Mg3VS4 (P-3m1), gap: HSE06, wavelength: 589, thickness: 500 by r2SCAN+rVV10 with independent particles and HSE06's gap -> polarization anisotropy of the absorption onset 0.34 eV, linear absorption coefficient at a wavelength of 589 nm 0.00 per μm, maximum theoretical power conversion efficiency (PCE) of a solar absorber layer 500 nm thick 6.4 %, ε_∞ (IPA) 5.27, Abbe number 14.4
InAl3O6 (Pna21) by r2SCAN -> volumetric mass density 4.81 g/cm3, energy relative to competing phases 44 meV atom⁻¹, atomisation energy per atom 5.92 eV atom⁻¹
Be4ZrN4 (P2/c) by HSE06 -> calculated smallest valence-to-conduction band separation at the same k-point 3.41 eV
NiTi11O24 (Pmma) by r2SCAN+U -> shear elastic modulus 117 GPa, Young's modulus E 301 GPa
Ir2AgP2Br (I4/mmm), face: (0 0 1) by r2SCAN -> area fraction of {001} facets in the Wulff shape 76 %
Sb(BF4)F4 (Cmcm) by r2SCAN+rVV10 -> compression modulus 15 GPa
Be2PoTe (P-4m2) by r2SCAN -> r2SCAN-calculated ε_inf 7.58
SrLaMgPN4 (I-4) by HSE06 -> enthalpy of formation -1.02 eV atom⁻¹
Zr3Ta8C7(0001) slab (P-3m1) by PBEsol -> surface energy 3.08 J m⁻²
BeCdSn2As4 (I-42m), (001) surface by r2SCAN+rVV10 -> surface energy 0.87 J m⁻²
Heusler Cu2TiIn(110) slab (Fm-3m) by r2SCAN (remark: on (110), nearest to Cu) -> adsorption energy ΔE_ads of H2 dissociated into neighboring fragments, calculated with r2SCAN -0.80 eV
NpOTe (P4/nmm) by r2SCAN -> volumetric mass density 9.20 g/cm3, energy relative to competing phases -13 meV atom⁻¹, atomisation energy per atom 5.64 eV atom⁻¹, DOS at the Fermi level 0.03 per eV per atom
Zr6Al6C9Sb2 (R-3m) by r2SCAN+rVV10 -> enthalpy of formation -0.64 eV atom⁻¹
BaB4N5H (Pnma) by r2SCAN -> cell volume per atom 13.0 Å³/atom
Ra3SnSi3Se (C2/m) by HSE06 -> calculated smallest valence-to-conduction band separation at the same k-point 0.97 eV, calculated band gap with SOC 0.97 eV
Sr3CuZn2Si3(011) slab (Cmcm) by r2SCAN -> WF 3.35 eV
Sc2HfPt3SnSb2 (Cmc21) by r2SCAN+rVV10 -> cell volume per atom 20.2 Å³/atom
Ca6SnO8 (Fm-3m), ion: Ca, by: interstitial, directions: 1 by r2SCAN (on a learned potential's structures, which DFT didn't relax again where its forces were small, with any size correction from that potential's own relaxations) (remark: here with no correction for the supercell's size) -> interstitial Ca migration barrier along the lowest-energy path 2.60 eV
CuS2O7 (C2/c) by r2SCAN+U+rVV10 (remark: the magnetic order is undecided) -> net magnetization 0.10 μB per atom
ZnGa11N12(11-20) slab (P31m) by r2SCAN -> surface energy 1.80 J m⁻²
Bi4Si3S12 (I-43d) by r2SCAN -> shear elastic modulus 23 GPa, Young's modulus E 52 GPa
Ga9Sb2IO20F4 (C2/m) by G₀W₀@r2SCAN -> calculated E_g^QP (G₀W₀) 3.12 eV
Mg2Cr8Pd9Pt4Cd (P4/mmm) by r2SCANh -> enthalpy of formation -0.42 eV atom⁻¹
HfZrS3 (C2/m) by r2SCAN -> volumetric mass density 6.02 g/cm3, energy relative to competing phases 8 meV atom⁻¹, atomisation energy per atom 6.00 eV atom⁻¹, DOS at the Fermi level 0.43 per eV per atom
Lu15W8TcO48 (P2) by r2SCAN -> net magnetization 0.00 μB per atom
Nb2Co3Ge(11-21) slab (P63/mmc) by r2SCAN -> surface energy 2.54 J m⁻²
CuRu2O6 (P321) by r2SCAN -> compression modulus 234 GPa
rock-salt CdS (Fm-3m) by PBEsol -> shear elastic modulus 39 GPa, Young's modulus E 100 GPa; vs expt.: CdS (P63mc): shear modulus = 15 GPa, Young's modulus = 45 GPa
Zr2As(110) slab (I4/mmm) by r2SCAN+rVV10 -> surface energy 1.71 J m⁻²
PrAsS (Pnma) by r2SCAN+rVV10 -> volumetric mass density 5.93 g/cm3, energy relative to competing phases -99 meV atom⁻¹, DOS at the Fermi level 0.01 per eV per atom
YAlTe3 (Cmc21) by the study of doping limits (r2SCAN+rVV10, against HSE06's band edges) -> lowest Fermi level attainable by p-type doping, referenced to the VBM -0.05 eV, n-type Fermi-level pinning position below the conduction band edge -0.17 eV, minimum of the electron and hole doping limits -0.17 eV
Li10PbHg5Sn4Te20 (I-4) by HSE06 -> calculated E_gap 1.03 eV